First-principles data

Compound & Symmetry & System & experimental value & Theory & Result \\
\hline
Cd2Zn2Se3Te & C2 & +1% biaxial strain in the (001) plane, other dimensions held & - & B1WC & computed direct band gap 1.490 eV \\
Cl & C2/m & - & - & HSE06+D3 & computed direct band gap 4.024 eV; relative energy vs. the I$\bar{4}$3m polymorph -58.22 meV/atom \\
CuAgGeS$_3$ & Cm & -0.75% biaxial strain in the (001) plane & - & HSEsol & computed direct band gap 0.626 eV \\
barium tin telluride (BaSn$_2$Te$_3$) & P$\bar{3}$m1 & +2.4% uniaxial strain along [0001], other dimensions held & - & TASK & computed direct band gap 1.303 eV \\
LiClF & I4/mmm & - & - & DFT-HSE06 & computed direct band gap 3.025 eV \\
delta-VPO$_5$ & - & +1% uniaxial strain along [001] & - & DD-r2SCANH & computed direct band gap 4.542 eV \\
Al$_5$As$_4$Bi & I$\bar{4}$ & - & - & DD-r2SCANH & computed direct band gap 2.326 eV \\
AlTaN2O & P4mm & at 10 GPa & - & WC & computed direct band gap 0.931 eV \\
Al2Te3 & I41md & - & Al2Te3 (hexagonal, P63mc): band gap = 2.3 eV & DFT-HSE06 & computed direct band gap 2.664 eV \\
Sb2O3 & P21/m & - & Sb2O3 (orthorhombic, Pccn): optical gap = 3.3 eV & MN12-SX & computed direct band gap 3.996 eV \\
Sn5STe4 & R3m & +1% biaxial strain in the (11-20) plane & - & DFT-r2SCAN & computed direct band gap 0.383 eV \\
ordered Rb₀.₂₅Li₀.₇₅GaH & No. 6 & - & - & DFT-r2SCAN & computed direct band gap 0.372 eV \\